{"compound": "Zn0.5Cd0.5S/Ge on GaAs(110)", "method": "HSE06 with spin–orbit coupling", "remark": "this method failed a lab check: barrier for electrons", "ΔE_c (Ge relative to Zn0.5Cd0.5S) [eV]": 0.203}
{"compound": "Pt3Ni in contact with amorphous HfO2", "method": "r²SCAN", "remark": "a learned potential made the glass; this method failed a lab check: effective work function on HfO₂", "effective workfunction Φ_eff [eV]": 4.972}
{"compound": "ZrMo2/SiGe (001) contact", "method": "r²SCAN", "interfacial energy σ [J m⁻²]": -0.07}
{"compound": "PdGa (100) grown on BaAg2 (011)", "method": "r2SCAN+rVV10", "ideal work of separation [J m⁻²]": 1.51, "minimum atom–atom distance between film and substrate [Å]": 2.58, "contact potential V_c [eV]": 2.12}
{"compound": "ZnGeAs2 (100) on ZnSnP2 (100), lattice match 2", "method": "r2SCAN+rVV10 with dielectric-dependent hybrid r2SCAN band edges", "remark": "not checked against measurements", "ΔE_v (ZnGeAs2 relative to ZnSnP2) [eV]": 0.44, "ΔE_c (ZnGeAs2 relative to ZnSnP2) [eV]": -0.37}
{"compound": "Zn0.625Mg0.375S0.5Se0.5/GaAs heterojunction on a (110) GaAs substrate", "method": "HSE06 with spin–orbit coupling", "ΔE_v (Zn0.625Mg0.375S0.5Se0.5 relative to GaAs) [eV]": -1.564, "calculated E_g(Zn0.625Mg0.375S0.5Se0.5) [eV]": 3.008, "calculated E_g(GaAs) [eV]": 1.304}
{"compound": "TaS3 (10-1) grown on Ni3Si (110)", "method": "r2SCAN+rVV10", "ideal work of separation [J m⁻²]": 2.12, "minimum atom–atom distance between film and substrate [Å]": 2.11, "contact potential V_c [eV]": 0.41}
{"compound": "LaZn5 (0001) grown on RhF3 (01-12)", "method": "r2SCAN+rVV10", "remark": "this method failed a lab check: work of separation", "ideal work of separation [J m⁻²]": 2.82}
{"compound": "InAs (100) on InP (100), lattice match 2", "method": "r2SCAN+rVV10 with dielectric-dependent hybrid r2SCAN band edges", "remark": "this method missed its lab check", "ΔE_c (InAs relative to InP) [eV]": -0.82, "measured": "the interface of InP with InAs: conduction band offset 0.5 eV (InP's edge is the higher)"}
{"compound": "W0.5Mo0.5Se2/SnS2 heterobilayer", "method": "r2SCAN+rVV10", "binding energy per unit area [meV/Å²]": 14.82, "interfacial distance [Å]": 3.456, "interface dipole [eV]": -0.025}
{"compound": "Cu2O (110) on La2Hf2O7 (110)", "method": "r2SCAN+rVV10 with HSE06 band edges", "ΔE_v (Cu2O relative to La2Hf2O7) [eV]": 2.84, "ΔE_c (Cu2O relative to La2Hf2O7) [eV]": -1.11}
{"compound": "hexagonal La (0001) grown on Ti3Al (0001)", "method": "r2SCAN+rVV10", "ideal work of separation [J m⁻²]": 2.61, "minimum atom–atom distance between film and substrate [Å]": 2.91, "contact potential V_c [eV]": -1.00}
{"compound": "Bi (0001)/TaC (110) interface", "method": "r2SCAN+rVV10", "ideal work of separation [J m⁻²]": 1.37, "equilibrium contact angle [°]": 0, "film–substrate separation [Å]": 2.37}
{"compound": "Ge0.65625Si0.34375/Ge0.8125Si0.1875 heterojunction on a (001) Ge substrate", "method": "HSE06 with spin–orbit coupling", "ΔE_c (Ge0.8125Si0.1875 relative to Ge0.65625Si0.34375) [eV]": 0.171, "ΔE_v (Ge0.65625Si0.34375 relative to Ge0.8125Si0.1875) [eV]": -0.084, "calculated E_g(Ge0.65625Si0.34375) [eV]": 0.737, "calculated E_g(Ge0.8125Si0.1875) [eV]": 0.824}
{"compound": "Co2Si (101) grown on SnO2 (110)", "method": "r2SCAN+rVV10", "minimum atom–atom distance between film and substrate [Å]": 1.81, "interface dipole [eV]": -1.20}
{"compound": "RuAl (111) grown on V2O5 (001)", "method": "r2SCAN+rVV10", "remark": "this method failed a lab check: work of separation", "ideal work of separation [J m⁻²]": 2.26}
{"compound": "TiN on GaN(0001)", "method": "r2SCAN with HSE06 band edges", "remark": "this method failed its lab check", "electron Schottky barrier [eV]": 1.09, "hole Schottky barrier [eV]": 2.06, "measured": "TiN on GaN: Schottky barrier for electrons 0.46 eV (single crystal, (0001) face, 273 K, n-type, sputtered contact film also contains alpha-Ti, current-voltage)"}
{"compound": "crystalline NbVN2 in contact with amorphous Al2O3", "method": "r²SCAN", "remark": "a learned potential made the glass", "work function Φ of the detached electrode [eV]": 3.040, "unrelaxed W_sep [J m⁻²]": 1.422}
{"compound": "WB (001) grown on MgSe2 (100)", "method": "r2SCAN+rVV10", "remark": "this method failed a lab check: work of separation", "ideal work of separation [J m⁻²]": 1.36}
{"compound": "4H-SiC–amorphous Pr0.7Al0.3O1.5 interface", "method": "dielectric-dependent PBE0", "remark": "a learned potential made the glass; 4f levels left out", "calculated energy gap of the insulator [eV]": 5.345}
{"compound": "AgInS2 (110) on AlAs (110)", "method": "r2SCAN+rVV10", "remark": "not checked against measurements", "ΔE_v (AgInS2 relative to AlAs) [eV]": -0.38, "ΔE_c (AgInS2 relative to AlAs) [eV]": -1.27}
{"compound": "CaMg2/Si (111) contact", "method": "r2SCAN with HSE06 band edges", "remark": "this method failed its lab check", "electron Schottky barrier [eV]": 0.30, "hole Schottky barrier [eV]": 0.82}
{"compound": "Al (001)/C49-type TiSi2 (001) interface", "method": "r2SCAN+rVV10", "ideal work of separation [J m⁻²]": 2.33, "work of adhesion W_ad (at most 2γ_metal) [J m⁻²]": 2.33, "equilibrium contact angle [°]": 18, "film–substrate separation [Å]": 1.88}
{"compound": "TaC (100)/FeP2 (010)", "method": "r2SCAN+rVV10 with HSE06 band edges", "remark": "this method failed a lab check: a barrier's change between two metals on one substrate", "electron Schottky barrier [eV]": 0.31, "hole Schottky barrier [eV]": 1.30}